We ran r2SCAN+rVV10 on the reconstructed fluorinated monoclinic ZrO₂(1̄11) surface bearing F, after adsorption of 1.5 HF/nm² (simulation cell with a 1.33 nm² cross-section parallel to the surface) and found that its mean Bader charge before modification of surface O bonded to 1 H of the added atoms is -1.27 e, its mean atoms-in-molecules (AIM) Bader charge after the modification for surface O having 1 added H in its coordination shell is -1.32 e, its avg. O-Zr back bond length, surface before modification, intact bonds, surface O with 1 added H is 2.093 angstrom and its d_bb(O–Zr), mean over intact back bonds, after modification, surface O bonded to 1 added H is 2.243 angstrom.
We ran rev-vdW-DF2//r2SCAN+rVV10 on the ligand transfer F* + AlCl(CH3)2 → CH3* + AlFCl(CH3), which hands CH3 to a top Zr atom (originally bonded to 6 F) on (100) surface of β-ZrF₄ (simulation cell with a 1.54 nm² cross-section parallel to the surface) (remark: not checked against measurements) and found that its adsorption energy of the reactant in the initial state, negative when bound is -1.46 eV, its E_rxn, isolated reactants to isolated products is 0.46 eV, its E(adsorbed products) − E(separated reactants) is -1.11 eV and its reaction energy of the product desorption step is 1.57 eV.
When a Ti atom (in Cl2Ti; bonded to 2 Cl, and to 4 Mo of the surface) of reacted TiCl4 (split into Cl2Ti (on Mo) and 2 × Cl (on Mo)) on Mo(110) (clean surface) (at a coverage of 0.89/nm²) is calculated with RPBE ΔSCF on r2SCAN+rVV10 geometries (remark: its lab check passed, but had no case like this; its calibration, in a metal, may not carry over; other products may be lower; less sure for a transition metal in a compound), the Ti 2p3/2 core-level binding energy relative to E_F (calibrated against one experimental peak) is 454.15 eV.
We ran PBE0-D3(BJ) on gaseous Ta(vinyl)F4 and found that its permanent electric dipole moment is 2.08 D, its HOMO level is -8.94 eV, its computed ε_LUMO − ε_HOMO is 6.51 eV, its zero point energy is 133.6 kJ mol⁻¹, its S°_298 is 398 J/(mol K) and its ω of the strongest IR band (harmonic) is 651 cm⁻¹.
We ran r2SCAN+rVV10 on the band of the antisymmetric C-H stretch of CH3 bonded to C (2 modes per cell) at the reacting site after the step O-H* + Si(nPr)Cl3 → O-Si(nPr)Cl2* + HCl on amorphous SiO2 with 4.1 OH per nm² (1.5 nm² cell) (remark: not checked against measurements; one small patch, and a learned potential made the glass; the product may have lower forms) and found that its infrared intensity I_⊥ (per cell, field perpendicular to the surface plane) is 18 km/mol.
We ran r2SCAN+rVV10//rev-vdW-DF2 on the dissociation step cyclo[CH(SiI₂)CHCHCHCH]_ads → Cp_ads + SiI₂_ads on a tetragonal MoSi₂(112) slab terminated by Si (remark: not checked against measurements; the surface itself rearranges; a pose with a barely broken bond is lower) and found that its energy of reaction with all species adsorbed separately is 0.60 eV.
We ran ωB97M-V//ωB97X-D3(BJ) on the gas-phase dissociative electron attachment e⁻ + CF3OCF=CF2 → CF2CFO + CF3⁻ (parent molecule: perfluoro(methyl vinyl ether)) (remark: not checked against measurements) and found that its reaction threshold energy from thermochemistry at 0 K is 0.57 eV.
When the initial uptake of tetrakis(dimethylamido)hafnium after the inhibitor hexafluoroacetylacetone (enol) (100 Pa; a full layer wherever it stays) on adsorbate-free W(110) against non-crystalline Si₃N₄ with 4.3 NH₂ and 4.3 NH per square nanometre (precursor partial pressure 10 Pa) is calculated with transition-state theory on r2SCAN+rVV10 (no better than guessing on published processes) (remark: this method missed its lab check on sticking probabilities; first steps on ideal surfaces, not a film's selectivity; one patch of a glass that a learned potential made; the slab has a lower form; this approach missed its lab check on selectivity; uptake on Si3N4 may be too low; uptake on W(110) is rough), the log10 of the uptake selectivity for W(110) over Si₃N₄ (ratio of rates) at 150 °C is 21.9, the log10 of the uptake selectivity for W(110) over Si₃N₄ (ratio of rates) at 250 °C is 17.7 and the log10 of the uptake selectivity for W(110) over Si₃N₄ (ratio of rates) at 350 °C is 14.9.
When an O atom (bonded to 2 Ga and 1 Zn; 3.29 Å from the defect) at an O vacancy holding one H (charge -1; as H on metal; the missing O was bonded to 1 Ga and 3 Zn; nearest metals Ga at 1.5 Å, Zn at 1.7 Å, Zn at 1.8 Å, Zn at 2.0 Å and Ga at 3.3 Å) in amorphous oxide of Ga and Zn in the atomic ratio 1:1 is calculated with r2SCAN meta-GGA (remark: not checked against measurements; a learned potential made the glass; metals trap two of the electrons, and in HSE06 such forms are almost never as stable as charge +1; without the cell's charged background, about 0.2 eV higher per unit of positive charge; with the core hole its sign may differ), the initial-state O 1s binding energy relative to the average for oxygen in the defect-free film is 0.10 eV and the O 1s binding energy shift in the initial-state approximation, relative to the same atom without the defect is -0.20 eV.
We ran scalar-relativistic LDA on an isolated pair of neutral Zn and Ge atoms (lowest electronic state found, head-on collision, by centre-of-mass energy) (remark: not checked against measurements) and found that its distance of closest approach r_0 at E = 1000 eV is 0.568 angstrom and its distance of closest approach r_0 at E = 3000 eV is 0.3959 angstrom.
We ran HSE06 on r2SCAN geometries on an In atom (bonded to 5 O; 3.85 Å from the defect) at interstitial H (charge -1; as a hydroxyl; nearest metals Zn at 2.1 Å, In at 2.4 Å, Zn at 2.5 Å, Zn at 2.6 Å and Zn at 2.9 Å) in amorphous multicomponent oxide with In, Ga and Zn cations in a mole ratio of 5:1:6 (remark: such values missed their lab check, which had only other elements; a learned potential made the glass; the structure isn't a minimum in HSE06; it may ionize in a larger cell; metals trap two of the electrons, and in HSE06 such forms are almost never as stable as charge +1; includes a lasting rearrangement of the glass) and found that its ¹¹⁵In NQCC (C_Q) is 113 MHz.
We ran HSE06 on r2SCAN geometries on a Ga atom (bonded to 6 O; 3.98 Å from the defect) at interstitial H (charge +1; as a hydroxyl; nearest metals Ga at 2.4 Å, Ga at 2.5 Å, Ga at 2.7 Å, Ga at 3.1 Å and Ga at 3.3 Å) in amorphous Ga2O3 (remark: such values missed their lab check; a learned potential made the glass; includes a lasting rearrangement of the glass) and found that its ⁷¹Ga quadrupolar coupling constant C_Q is -11.6 MHz.
We ran LAK on Ba₃Hg₁₀In in Immm (r2SCAN-optimized geometry with lattice parameters a < b < c) and found that its average Fermi velocity is 5.09 ×10⁵ m/s.
We ran DD-r2SCAN + one-dimensional multiphonon theory with HSE06 coupling on the tungsten interstitial in 4H-SiC (net spin moment: 0 μB for charge +4, 1 μB for charge +3) (remark: an unsure charge correction; the repulsion is overstated; such values missed their lab check badly, and real capture can be far faster) and found that its hole-capture cross section of the +3 charge state at 300 K, direct multiphonon process is 1.6e-23 cm².
We ran DD-RSH-CAM on tantalum at the boron position in Al₇BN₈ in Cm (alloy with ordered site occupancies) (remark: spin-orbit coupling matters here, and is left out; less sure for a partly filled d or f shell) and found that its (2+/1+) thermodynamic transition level above the valence band edge is 3.49 eV, its (2+/1+) thermodynamic transition level below the conduction band edge is 2.42 eV, its (1+/0) thermodynamic transition level above the valence band edge is 4.13 eV and its (1+/0) thermodynamic transition level below the conduction band edge is 1.79 eV.
When gaseous NClBr (name: bromochloronitrogen) is calculated with binary-encounter-Bethe (BEB) theory on Hartree-Fock orbitals with an ωB97M-V threshold (remark: not checked against measurements), the total EI cross section (10 eV) is 0.00107 Å², the total EI cross section (12 eV) is 0.294 Å², the total EI cross section (15 eV) is 1.35 Å², the total EI cross section (20 eV) is 3.28 Å², the total EI cross section (30 eV) is 5.94 Å² and the total EI cross section (50 eV) is 8.09 Å².
We ran GGA-PBEsol on a perovskite cell of 8 SrTiO₃ units with 4 of its strontium atoms replaced by barium (one quasi-random cell, (111) film at +2% biaxial strain, space group Cc) (remark: not checked against measurements; for one orientation of the dopants) and found that its energy of the strained cell relative to the stress-free cell is 43.9 meV per formula unit and its in-plane stress (σ_xx + σ_yy)/2 (tensile positive) is 5.5 GPa.
When O on N's site next to a vacancy of Al in wurtzite AlN in P63mc (charge +1, spin 3/2, about Cs symmetry, nucleus: N with 3 Al at 1.88 to 1.90 Å, with the most spin, mean of 3 alike) is calculated with HSE06 hybrid DFT (remark: a state with opposed spins is lower; the ground state is unsure), the smallest-magnitude principal value of the ¹⁴N hyperfine tensor is -3.98 MHz, the ¹⁴N A-tensor eigenvalue of intermediate magnitude is -4.06 MHz, the ¹⁴N HFC tensor principal value of greatest magnitude is 33.9 MHz and the part of the ¹⁴N hyperfine constant a_iso due to core-electron spin polarization is -12.5 MHz.
When the chlorine interstitial in NiSi₂ in Fm3̄m is calculated with r2SCAN meta-GGA (remark: not checked against measurements; the real crystal may never be dilute in its defects; a host atom left its site as it relaxed; may depend on the cell's size), the E_f − E_f,min for Cl sites, Ni-rich limit bounded by zero native defect formation energy is 2.92 eV, the E_f − E_f,min for Cl sites, Si-rich limit bounded by zero native defect formation energy is 2.17 eV and the E_f − E_f,min for Cl sites at mid-range chemical potentials is 2.55 eV.
We ran B2GP-PLYP-D3(BJ)//ωB97X-D3(BJ) on gaseous ZrF4(OH2) (name: aquatetrafluorozirconium) (remark: not checked against measurements; DFT may falsely share the charge between the ion's pieces) and found that its adiabatic ionization energy (cation is a weakly bound complex of fragments) is 11.82 eV.
We ran HSE06 hybrid DFT on chromium at the gallium position in ordered Ga₀.₁₂₅Al₀.₈₇₅N in Cm (alloy with ordered site occupancies) (remark: a charge may not be stable; this method missed its lab check) and found that its upper limit of the stable charge-state range is 2 e and its lower end of the stable charge-state range is -2 e.
When gaseous ZrMeCl2 (name: dichloro(methyl)zirconium) is calculated with ωB97M-V//ωB97X-D3(BJ) (remark: not checked against measurements), the IE_v is 7.63 eV, the adiabatic IE is 7.32 eV and the vertical electron affinity (VEA) is 1.00 eV.
We ran rev-vdW-DF2 on the reaction Al(CH3)3* → Al(CH3)2* + CH3* on Al-terminated RuAl(100) precovered with 2.8 CH3 per nm² (1.07 nm² of surface per periodic cell) (remark: this method missed its lab check on clean surfaces' barriers) and found that its activation energy from the adsorbed reactant is 0.99 eV, its energy of the activated complex relative to the reactant in the gas phase is -0.60 eV and its transition-state energy relative to that on the clean surface, both referenced to the gas phase is -0.06 eV.
When the gas-phase reaction CH3N(CH3)CH2CHCH2 → HN(CH3)2 + CH2CCH2 is calculated with CCSD(T)//PBE0-D3(BJ) (remark: not checked against measurements), the molar reaction enthalpy at 298 K is 119.6 kJ mol⁻¹.